Computed values

## rhombohedral MnK4Br6(05-54) slab in R-3c
r²SCAN results
surface energy per unit area: 0.2 J/m^2

## Nb2CS MAX phase in P63/mmc
r²SCAN results
E_form: -0.9 eV/atom

## tetragonal CoFe4B2P in I4/mcm
r²SCAN results
theoretical density: 7.35 g/cm^3
decomposition energy (negative if stable): 59 meV per atom
atomization energy per atom: 5.16 eV/atom
total DOS at the Fermi energy: 0.79 per eV per atom

## monoclinic VNbSi4 in P2
r²SCAN results
theoretical density: 5.21 g/cm^3
decomposition energy (negative if stable): 30 meV per atom
atomization energy per atom: 5.43 eV/atom
total DOS at the Fermi energy: 0.44 per eV per atom

## monoclinic Hf4CaSr3O12 in Pm
r²SCAN results
largest eigenvalue of κ_lat (r2SCAN, phonon BTE, T = 300 K): 4.01 W/(m·K)

## orthorhombic Gd3SbO7 in Cmcm
r²SCAN results
remark: without scattering by spins
κph,a (300 K, r2SCAN BTE): 1.70 W/(m·K)
lattice thermal conductivity along the b axis at 300 K (BTE, r2SCAN): 1.54 W/(m·K)
lattice thermal conductivity along the c axis at 300 K (BTE, r2SCAN): 2.26 W/(m·K)
directionally averaged lattice thermal conductivity κl at 300 K for a monoisotopic composition (Peierls–Boltzmann equation, r2SCAN): 1.84 W/(m·K)
largest eigenvalue of κ_lat (r2SCAN, phonon BTE, T = 300 K): 2.26 W/(m·K)

## hexagonal In2BaP2 in P63/mmc
G0W0 with spin-orbit coupling results
computed band gap Eg: 0.8 eV

## Sr3Cu4Zn4 in Immm, (100) surface
r²SCAN results
surface energy per unit area: 0.7 J/m^2